DFT results

| formula | case | method | remark | average length of the stretching bonds [Å] |
|---|---|---|---|---|
| Q³ α-cristobalite SiO2(101) surface (4.9 SiOH nm⁻²) | band of the O-H stretch of hydrogen-bonded OH bonded to Si (one mode per cell) at the reacting site after the step O-H* + HfCl4 → O-HfCl3* + HCl, lateral cell size 1.6 nm² | DFT-PBEsol | the product may have lower forms | 0.985 |